Compound  Symmetry  Method  Result
LaAg2SnSe4  P2/m  r²SCAN+rVV10  DOS-weighted average of E − E_F over occupied Sn 5s states -6.35 eV; Sn 5p electron count per atom (filled states) 1.8; Se 4p electron count per atom (filled states) 4.7; DOS-weighted average of E − E_F over occupied Se 4p states -2.82 eV
Hf₄SnC₃  P6₃/mmc  r²SCAN  DOS-weighted average of E − E_F over occupied C 2p states -3.60 eV
La₃AsTe₂  Immm  r²SCAN+rVV10  DOS-weighted average of E − E_F over occupied As 4p states -2.70 eV; Te 5s electron count per atom (filled states) 1.6; DOS-weighted average of E − E_F over occupied Te 5s states -12.13 eV; Te 5p electron count per atom (filled states) 4.4; DOS-weighted average of E − E_F over occupied Te 5p states -3.88 eV
AuSnSe₂  R3̄m  r²SCAN+rVV10  DOS-weighted average of E − E_F over occupied Se 4p states -3.67 eV
Sn₆PoSe₅  C2/m  r²SCAN+rVV10  DOS-weighted average of E − E_F over occupied Se 4p states -3.60 eV
Rb₂Ni₂PuS₄  C2/m  r²SCAN  DOS-weighted average of E − E_F over occupied Pu 5f states -0.99 eV; S 3p electron count per atom (filled states) 4.8; DOS-weighted average of E − E_F over occupied S 3p states -3.65 eV
Th₅PSe₄  I4/mmm  r²SCAN+rVV10  DOS-weighted average of E − E_F over occupied Se 4p states -5.12 eV
BiTi₂Se₆  C2/m  r²SCAN+rVV10  DOS-weighted average of E − E_F over occupied Se 4p states -2.42 eV
CdSnSbAs  R3m  r²SCAN+rVV10  DOS-weighted average of E − E_F over occupied As 4p states -2.50 eV
La₄Te₂S₃  Cmce  r²SCAN+rVV10  DOS-weighted average of E − E_F over occupied Te 5p states -3.37 eV; S 3p electron count per atom (filled states) 4.5; DOS-weighted average of E − E_F over occupied S 3p states -4.36 eV
Hf2SnC  R-3m  r²SCAN  DOS-weighted average of E − E_F over occupied C 2p states -4.10 eV
CaIn₂Bi₃  C2/c  r²SCAN+rVV10  DOS-weighted average of E − E_F over occupied Bi 6p states -2.60 eV
Ba₂GaBiSb  Pmmn  r²SCAN+rVV10  DOS-weighted average of E − E_F over occupied Sb 5p states -1.95 eV
NaAuGeTe₃  P2₁/m  r²SCAN+rVV10  DOS-weighted average of E − E_F over occupied Te 5s states -11.49 eV; Te 5p electron count per atom (filled states) 4.4; DOS-weighted average of E − E_F over occupied Te 5p states -2.90 eV
Y₆BiP₂S₃  C2/m  r²SCAN  DOS-weighted average of E − E_F over occupied P 3p states -3.42 eV; S 3p electron count per atom (filled states) 4.7; DOS-weighted average of E − E_F over occupied S 3p states -5.17 eV
Ag₂AuSiS₄  I4̄2m  r²SCAN  DOS-weighted average of E − E_F over occupied S 3p states -3.51 eV
LaAsTe  P4/nmm  r²SCAN+rVV10  DOS-weighted average of E − E_F over occupied As 4p states -2.13 eV; Te 5s electron count per atom (filled states) 1.7; DOS-weighted average of E − E_F over occupied Te 5s states -10.29 eV; Te 5p electron count per atom (filled states) 4.4; DOS-weighted average of E − E_F over occupied Te 5p states -1.95 eV
Ba₃SnP₃  Pnma  r²SCAN+rVV10  DOS-weighted average of E − E_F over occupied P 3p states -2.55 eV
Hf4InSiC2  P-6m2  r²SCAN  DOS-weighted average of E − E_F over occupied Si 3p states -2.98 eV; C 2p electron count per atom (filled states) 3.3; DOS-weighted average of E − E_F over occupied C 2p states -3.68 eV
TiTa₂Se₂S₄  P3m1  r²SCAN+rVV10  DOS-weighted average of E − E_F over occupied S 3p states -3.39 eV
Ba2GeSbAs  P21/m  r²SCAN+rVV10  DOS-weighted average of E − E_F over occupied As 4p states -1.95 eV
La₄SbPTe₂  P2/m  r²SCAN+rVV10  DOS-weighted average of E − E_F over occupied Sb 5p states -2.37 eV; P 3p electron count per atom (filled states) 3.8; DOS-weighted average of E − E_F over occupied P 3p states -2.64 eV; Te 5s electron count per atom (filled states) 1.6; DOS-weighted average of E − E_F over occupied Te 5s states -11.90 eV; Te 5p electron count per atom (filled states) 4.4
Cu₅Ga₂S₇  C2  r²SCAN  DOS-weighted average of E − E_F over occupied S 3p states -3.69 eV
AuIn₂Te₄  P3m1  r²SCAN+rVV10  DOS-weighted average of E − E_F over occupied Te 5s states -11.32 eV; Te 5p electron count per atom (filled states) 4.3; DOS-weighted average of E − E_F over occupied Te 5p states -2.80 eV
SnVSe4  C2/m  r²SCAN+rVV10  DOS-weighted average of E − E_F over occupied Se 4p states -2.56 eV
Na₃Cr₂ZrTe₆  C2/m  r²SCAN+rVV10  DOS-weighted average of E − E_F over occupied Te 5p states -3.20 eV
Sc₈CAs₃Te₄  R3̄m  r²SCAN  DOS-weighted average of E − E_F over occupied As 4p states -3.35 eV; Te 5s electron count per atom (filled states) 1.7; DOS-weighted average of E − E_F over occupied Te 5s states -12.14 eV; Te 5p electron count per atom (filled states) 4.7; DOS-weighted average of E − E_F over occupied Te 5p states -3.76 eV
Y₅GeP₄  I4/m  r²SCAN  DOS-weighted average of E − E_F over occupied P 3p states -2.05 eV
CsEuZnTe₃  Cmcm  r²SCAN+rVV10  DOS-weighted average of E − E_F over occupied Zn 3d states -6.62 eV; Te 5s electron count per atom (filled states) 1.8; DOS-weighted average of E − E_F over occupied Te 5s states -10.25 eV; Te 5p electron count per atom (filled states) 4.7; DOS-weighted average of E − E_F over occupied Te 5p states -1.51 eV
Sn2SbAs  R3m  r²SCAN+rVV10  DOS-weighted average of E − E_F over occupied Sb 5p states -2.81 eV; As 4s electron count per atom (filled states) 1.7; DOS-weighted average of E − E_F over occupied As 4s states -10.77 eV; As 4p electron count per atom (filled states) 3.6; DOS-weighted average of E − E_F over occupied As 4p states -3.25 eV
Sb₅Se₅S₂  C2/m  r²SCAN+rVV10  DOS-weighted average of E − E_F over occupied S 3p states -4.23 eV
La₂AsS  R3̄m  r²SCAN+rVV10  DOS-weighted average of E − E_F over occupied As 4p states -2.54 eV; S 3p electron count per atom (filled states) 4.6; DOS-weighted average of E − E_F over occupied S 3p states -4.48 eV